Computed values

Within r2SCAN+rVV10, initially bare InP(110), after adsorbing 6.1 HCl per nm² (1.47 nm² cell) (remark: a rebuilt layer, which a real surface needn't reach; from a provisional projection) is found to have an initial mean ICOHP of intact In–P backbonds, surface In later bonded to 1 added Cl of -4.67 eV and a ⟨ICOHP⟩ of intact In–P backbonds, after modification, surface In with 1 added Cl of -4.52 eV.